Al5Mo3 [Cmmm] was studied in WC, where its density of states within about 0.2 eV of the Fermi level equals 0.674 states/eV per atom.
Zn2Hg2SeTe3 [P3m1] (-2.4% biaxial strain in the (10-10) plane) was studied in HSE06, where its calculated smallest direct gap equals 0.364 eV, its energy relative to the unstrained cell equals 9.432 meV/atom and its mean in-plane stress, positive in tension equals -2.032 GPa.
Mo4TaW [Cmmm] was studied in EAM (force field), where its bulk modulus equals 268 GPa.
Within HSEsol, Al3PtLa2 [R-3m] is found to have a calculated band gap of 0.00 eV.
RhCoO4 [P2/m] was studied in rVV10, where its density of states within about 0.4 eV of the Fermi level equals 0.880 states/eV per atom, its spin polarisation near the Fermi level equals -21.37 % and its largest spin moment on one atom equals 0.466 μB.
ZnSrO2 [Pnma] (at a pressure of 8 GPa) was studied in rigid-ion Morse (force field) (remark: without LO-TO splitting), where its highest zone-center phonon frequency equals 795 cm-1.
Within PBEsol, BaIn2SnO6 [R3] is found to have an elastic Debye temperature of 377.4 K.
Within r²SCAN, Ga3La2Ca [P4/mmm] is found to have a volume of 26.0 Å³/atom.
Within SevenNet-0 (machine-learned potential), ZnTi2Si [P4/mmm] (remark: without LO-TO splitting) is found to have a highest zone-center phonon frequency of 434 cm-1.
In3BN3P [P3m1] (+1% isotropic strain within the (11-20) plane) was studied in r²SCAN+SOC, where its energy relative to the unstrained cell equals 2.579 meV/atom and its mean in-plane stress, positive in tension equals 2.803 GPa.
Within AM05, ordered Sn0.25Ge0.75 [Pmn2_1] is found to have a density of states within about 0.4 eV of the Fermi level of 0.082 states/eV per atom.
AgCaSeCl [R-3m] (+3% isotropic strain within the (0001) plane) was studied in MACE-MPA-0+D3(BJ) (machine-learned potential), where its energy relative to the unstrained cell equals 8.091 meV/atom and its mean in-plane stress, positive in tension equals 1.742 GPa.
HfZn2O4 [C2/m] was studied in PBEsol, where its lowest optical phonon at the zone centre (negative if imaginary) equals 79.17 cm⁻¹, its mean electronic relative permittivity equals 4.258 and its long-wavelength refractive index (mean over directions) equals 2.064.
ordered Mn2Ga0.5Al0.5 [Cmmm] (-3.6% isotropic strain within the (001) plane) was studied in r²SCAN, where its density of states within about 0.2 eV of the Fermi level equals 0.926 states/eV per atom, its energy relative to the unstrained cell equals 47.45 meV/atom and its mean in-plane stress, positive in tension equals -20.30 GPa.
Within PBEsol, TiW4N5 [P-6m2] is found to have a lowest optical phonon at the zone centre (negative if imaginary) of 67.22 cm⁻¹, a resistivity from phonons at 300 K (in the basal plane) of 46.80 μΩ cm, a resistivity from phonons at 300 K (along c) of 191.3 μΩ cm, an electron-phonon coupling constant λ of 1.209 and an electrons' mean free path at 300 K of 1.963 nm.
Within HSE06, FeCrV4 [P4/mmm] (+2% isotropic strain within the (001) plane) is found to have a lowest optical phonon at the zone centre (negative if imaginary) of 108.6 cm⁻¹.
Within HSE06, RuNb11 [Immm] is found to have a calculated band gap of 0.00 eV.
SrCaPCl [P3m1] was studied in PBEsol, where its volume equals 30.3 Å³/atom.
RhSrAs [P6_3/mmc] was studied in PBEsol, where its volume equals 22.5 Å³/atom.
Within PET-OMAD-S (machine-learned potential), Zn3CaO4 [Pm-3m] is found to have a bulk modulus of 162 GPa.
Zn6S3Se2Te [P3m1] (+1.5% isotropic strain within the (0001) plane) was studied in r²SCAN, where its lowest optical phonon at the zone centre (negative if imaginary) equals 33.05 cm⁻¹.
Within HSE06, Ga3ScZn2O8 [R-3m] is found to have a volume of 10.7 Å³/atom.
Within r²SCAN, ordered InP0.6As0.4 [Imm2] is found to have a lowest optical phonon at the zone centre (negative if imaginary) of 49.52 cm⁻¹, a mean lattice thermal conductivity at 300 K of 30.38 W/(m K) and a mean lattice thermal conductivity at 300 K with a single isotope of each element of 30.46 W/(m K).
ordered Mg0.75Zn0.25O [Pmmm] (at a pressure of 16 GPa) was studied in BLYP, where its volume equals 9.2 Å³/atom.